Simulation summary

When a Zn atom (bonded to 4 O; 3.69 Å from the defect) at interstitial H (charge -1; as a hydroxyl; nearest metals Zn at 2.2 Å, In at 2.6 Å, Ga at 2.6 Å, In at 2.7 Å and In at 2.8 Å) in amorphous InGaZnO4 (cooled at 3 K/ps) is calculated with LAK on r2SCAN geometries (remark: such values missed their lab check; a learned potential made the glass; metals trap two of the electrons, and in HSE06 such forms are almost never as stable as charge +1; includes a lasting rearrangement of the glass), the quadrupole coupling C_Q of ⁶⁷Zn is 14.8 MHz.
We ran DFT-PBEsol on Ca/Hf co-substituted AlN in the layered hexagonal phase, kept flat, with cation-site fractions of 25% and 25%, respectively (fully relaxed Al24Ca12Hf12N48 supercell, one special quasi-random structure) (remark: not checked against measurements) and found that its energy relative to the wurtzite phase is 68.8 meV per formula unit.
We ran r2SCAN-D4//ωB97X-D3(BJ) on dissociative electron attachment to gas-phase Ti(O)H yielding TiH⁻ + O (remark: not checked against measurements) and found that its thermochemical threshold energy at 0 K is 6.50 eV.
When the tetragonal (P42/nmc) phase of ZrO2 doped with Gd on 6.25% of cation sites, with 1.56% of the O sites vacant for charge compensation (on a (001) polar-phase template at +2% epitaxial strain, in its own energetically favored orientation, one Zr30Gd2O63 quasirandom configuration) is calculated with DFT-PBEsol (remark: not checked against measurements; the tetragonal cell is distorted, and is tetragonal only on average), the shortest edge of the pseudocubic cell is 5.097 Å, the middle edge of the pseudocubic cell is 5.178 Å and the longest edge of the pseudocubic cell is 5.368 Å.
When the reaction Al(CH3CH(CH2)CH3)2(N(CH3)2)* → Al(CH3CH(CH2)CH3)(N(CH3)2)* + CH3CH(CH2)CH3* on Al-terminated Al3Ta(110) is calculated with harmonic transition-state theory on optB88-vdW//rev-vdW-DF2 (remark: the same calculation in rev-vdW-DF2 missed its lab check on barriers; the saddle is mainly another motion than the bond's breaking), the log10 of the forward rate constant in s⁻¹ (200 °C) is 11.8, the log10 of the forward rate constant in s⁻¹ (300 °C) is 11.9, the log10 of the forward rate constant in s⁻¹ (400 °C) is 12.1, the log10 of the backward rate constant in s⁻¹ (300 °C, per site at unit coverages) is 9.8 and the log10 of the reaction probability per collision from the gas (300 °C) is 0.0.
When a Sr-for-C substitution (Sr_C) in 3C-SiC (F-43m) (charge state +4, free-carrier scattering neglected, defect concentration 1 × 10²⁰ cm⁻³) is calculated with HSE06 (partly with r2SCAN force constants) + T-matrix and Boltzmann transport (remark: the same calculation in r2SCAN missed its lab check on dopants that give free carriers; the defect's scattering is probably a little low; from a small supercell, whose images affect the defect strongly; rough, as an atom is too loosely held to be harmonic), the mean phonon-defect scattering rate (2 THz) is 3.0 ns⁻¹, the mean phonon-defect scattering rate (3 THz) is 4.9 ns⁻¹, the mean phonon-defect scattering rate (4 THz) is 12 ns⁻¹, the mean phonon-defect scattering rate (6 THz) is 53 ns⁻¹, the mean phonon-defect scattering rate (8 THz) is 200 ns⁻¹ and the mean phonon-defect scattering rate (12 THz) is 210 ns⁻¹.
We ran rev-vdW-DF2 on an ordered monolayer of the carboxylic acid C7H6O2 (R-COOH → RCOO* + H*, R = phenyl, H* on a surface anion) on bare monoclinic HfO2(001) substrate (molecular coverage 3.79 nm⁻², 2 per periodic cell) (remark: includes a rearrangement of the surface) and found that its mean number of bonds to the surface is 3 per molecule and its mean bond length from the molecule's O to the surface's Hf is 2.33 Å.
When the gas-phase dissociative electron attachment e⁻ + SiH(OMe)2 → SiH(OMe)⁻ + OCH3 is calculated with CCSD(T)//ωB97X-D3(BJ) (remark: not checked against measurements), the thermochemical threshold energy at 0 K is 2.98 eV.
We ran ωB97M-V//ωB97X-D3(BJ) on gaseous Ru(O2CH)3⁻ (singlet, anion of: tris(formato)ruthenium) and found that its electronic energy of the triplet relative to the singlet is 0.39 eV.
When a Ga atom (bonded to 4 O; 2.38 Å from the defect) at an O vacancy (charge +2; the missing O was bonded to 2 In and 1 Ga; nearest metals Ga at 2.0 Å, Ga at 2.4 Å, In at 2.4 Å, In at 3.0 Å and Ga at 3.0 Å) in amorphous In-Ga-Zn oxide (In:Ga:Zn = 1:3:2) is calculated with LAK on r2SCAN geometries (remark: such values missed their lab check; a learned potential made the glass; includes a lasting rearrangement of the glass), the quadrupole coupling C_Q of ⁷¹Ga is 20.6 MHz.
We ran a collision-limit estimate on ωB97M-V//PBE0-D3(BJ) on the gas-phase reaction VHCl3 → VCl3 + H (remark: not checked against measurements; unsure, as CCSD(T) disagrees) and found that its log10 of an upper bound on the high-pressure rate constant in s⁻¹ (200 °C) is -2.0, its log10 of an upper bound on the high-pressure rate constant in s⁻¹ (300 °C) is 1.1 and its log10 of an upper bound on the high-pressure rate constant in s⁻¹ (400 °C) is 3.3.
We ran harmonic transition-state theory on RPBE//rev-vdW-DF2 on SiH2Cl2* → SiH2Cl* + Cl* on Si-terminated C54-TiSi2(111) with 8.8 Br/nm² preadsorbed (lateral cell area: 1.36 nm²) (remark: the layer has a lower arrangement that the search missed; the surface itself rearranges; counts from the reactant's rearranged layer; the top may be too high, as its layer is in a higher form than the reactant's; the search may have missed a lower arrangement of the layer; may include a further rebuilding of the surface; the layer is metastable; only an estimate, as no saddle converged) and found that its log10 of the reaction probability per collision from the gas (300 °C, if the layer doesn't block it) is -40.6.